Simulation summary

Task: estimate the r2SCAN+D3(BJ) result for C10H16O5 (space group P1, #1) (at 1 GPa) (remark: without LO-TO splitting).
Answer: highest Γ-point phonon frequency 3484 cm^-1

Task: estimate the DFT-PBEsol result for Zn2SnCdTe4 (space group Ama2, #40).
Answer: volumetric mass density 5.514 g/cm3, average nearest-neighbor distance 2.704 Å, cell length a 9.235 Å, cell parameter along the b axis 8.966 Å and lattice parameter c 12.69 Å

Task: estimate the DFT (LDA) result for ordered Sn0.75Ge0.25O2 (space group Pmmm, #47) ((010) in-plane biaxial strain of +0.5%).
Answer: hole effective mass (harmonic mean over directions) 1.646 m_0

Task: estimate the DFT-r2SCAN result for CoCuAuNi2 (space group P4mm) (-0.8% biaxial strain in the (001) plane).
Answer: DOS within ~0.2 eV of EF 0.859 states/eV per atom, spin polarization near the Fermi level -62.73 %, maximum local spin moment 2.079 μB, elastic strain energy 0.525 meV per atom and average in-plane stress (tensile positive) -0.713 GPa